Simulation summary

Q: What does HSE03 give for a neutral Zr vacancy in Zr-Cu-Zn compound ZrCu4Zn [F-43m, no. 216] (24-atom cell)?
A: The density of states within about 0.4 eV of the Fermi level is 0.389 states/eV per atom.

Task: estimate the PBEsol result for substitutional F on the N site (next to 3 Hf and 3 Zr) in hafnium zirconium nitride Hf3Zr5N8 [R-3m, no. 166] (1 in 16).
Answer: substitution energy 0.8 eV

Q: What does BLYP give for the (001) surface of Ag3Te2 [P-421m] (10.2 Å film) (remark: doubtful: it includes the strain energy of another functional's geometry)?
A: The surface energy is 0.1 J/m².

Q: What does PET-MAD-S 1.6+D3(BJ) (machine-learned potential) give for YInSe3 [R3m]?
A: The formation energy is -1.4 eV per atom.

Task: estimate the r²SCAN result for Y2CuAl3 [P3m1].
Answer: formation energy -0.5 eV per atom

Q: What does PET-OMat-S (machine-learned potential) give for a neutral Si vacancy (site 5 of 5) in GeSi3 [P-4m2] (48-atom cell, Si-rich)?
A: The formation energy is 2.5 eV.

Task: estimate the PBEsol+U result for substitutional Sb on the Mg site in wurtz-stannite MgCu2SiS4 (1 in 4).
Answer: net spin moment of the cell 0.998 μB and largest spin moment on one atom 0.287 μB

Q: What does r²SCAN give for substitutional Cd on the Mo site in C11b molybdenum digermanide (1 in 9)?
A: The substitution energy is 3.3 eV.